Simulation summary

When the chromium manganese iron boride Cr2MnFe2B2 [Cmmm] is calculated with r2SCAN (remark: the magnetic order is undecided), the net magnetization is 0.0 Bohr magnetons per atom.

We ran r2SCAN+rVV10 on MnC3S [C2/m] and found that its net magnetization is 0.0 Bohr magnetons per atom.